DFT results

When the reaction SiCl2(g) + H* → SiHCl2* (insertion in a surface bond) at a surface Si atom on H-terminated Si(001)-(2×1) under −1.5% biaxial strain (in-plane supercell area 2.29 nm²) is calculated with transition-state theory on HSE06-D3(BJ)//r2SCAN+rVV10 (remark: not checked against measurements), the log10 of the number of barrier crossings per second per free site from the gas at 1 Torr, 400 °C is 2.4, the log10 of the number of barrier crossings per second per free site from the gas at 1 Torr, 600 °C is 2.2, the log10 of the number of barrier crossings per second per free site from the gas at 1 Torr, 800 °C is 2.2, the log10 of the number of barrier crossings per second per free site from the gas at 1 Torr, 1000 °C is 2.2, the log10 k_ads→TS (k in s⁻¹) at 400 °C is 7.2 and the log10 k_ads→TS (k in s⁻¹) at 600 °C is 8.4.
We ran transition-state theory on rev-vdW-DF2//r2SCAN+rVV10 on the etch step (*O)SiF3 + H2O(g) → *OH + SiF3(OH)(g) (H2O breaking the last Si-O back bond) on (101) surface of α-cristobalite SiO₂ with a single-silanol density of 4.9 nm⁻² (A_cell = 1.63 nm²) (remark: r2SCAN+rVV10 missed its lab check on barriers) and found that its decadic logarithm of the barrier-crossing frequency per vacant site in s⁻¹ from the gas at 1 Torr and 25 °C is -9.5, its decadic logarithm of the barrier-crossing frequency per vacant site in s⁻¹ from the gas at 1 Torr and 250 °C is -5.0, its decadic logarithm of the barrier-crossing frequency per vacant site in s⁻¹ from the gas at 1 Torr and 600 °C is -2.4, its log10 of the elementary-step rate constant in s⁻¹ from the adsorbed state at T = 25 °C is -6.4, its log10 of the elementary-step rate constant in s⁻¹ from the adsorbed state at T = 250 °C is 1.4 and its log10 of the elementary-step rate constant in s⁻¹ from the adsorbed state at T = 600 °C is 5.5.